tetragonal Cu2ScYO2Se2 (No. 99) was studied in DFT (PBEsol), where its CBM effective mass equals 2.08 m₀. Within HSE06 hybrid DFT, the (100) surface of tetragonal MnNaRb2F6 (No. 139) (11.7 Å thick film) is found to have a computed energy band gap of 3.6 eV. Within r2SCAN meta-GGA, Ti5Ir6Zn (C2/m) is found to have a mean density of states in a window of roughly ±0.4 eV centred on E_F of 0.613 states/eV per atom. SrMg2Pt (R3m) was studied in HSE06 hybrid DFT, where its computed energy band gap equals 0.0 eV. The (11-20) surface of RbNdS2 (R-3m) (4.1 Å film) was studied in DFT (PBEsol), where its average distance from each atom to its closest neighbor equals 2.786 Å, its height difference between the highest and lowest nuclei in the film equals 2.459 Å and its minimum distance between any two atoms equals 2.629 Å. A neutral Zn vacancy in CaZnSi (P63/mmc) (54-atom cell, from the pure elements) was studied in HSE06 hybrid DFT (remark: doubtful: it includes the strain energy of another functional's geometry), where its formation energy equals 1.6 eV. The (110) surface of monoclinic TcRb2Cl2I4 (No. 12) (18.3 Å thick film) was studied in r²SCAN+SOC, where its mean density of states in a window of roughly ±0.2 eV centred on E_F equals 1.208 states/eV per atom. Arsenic at the sulfur position (site 1 of 2) in trigonal Cu2BaGeS4 (No. 152) (1-in-36 replacement) was studied in r2SCAN meta-GGA, where its net μ_spin per cell equals 1 μ_B and its highest spin magnetic moment among all atomic sites equals 0.231 μ_B. A neutral vacant iodine site (site 3 of 3) in orthorhombic ZrI2Cl (No. 38) (32 atoms per supercell) was studied in r²SCAN+D3(BJ), where its computed electronic gap between occupied and empty levels equals 0.000 eV. The (101) surface of tetragonal RhW (No. 123) (11.2 Å thick film) was studied in MVS, where its workfunction equals 5.1 eV. The (110) surface of tetragonal SnAu2 (No. 139) (13.1 Å thick film) was studied in HSE06 hybrid DFT (remark: doubtful), where its mean density of states in a window of roughly ±0.2 eV centred on E_F equals 0.321 states/eV per atom. Within DFT (PBEsol), In substituting for Mn (8-fold site) in La3Mn2Sb3O14 (R-3m) (1 in 4) (remark: doubtful: the moment doesn't fit the electron count, so bands are partly filled on this k-mesh) is found to have a net μ_spin per cell of 14.29 μ_B and a highest spin magnetic moment among all atomic sites of 4.221 μ_B.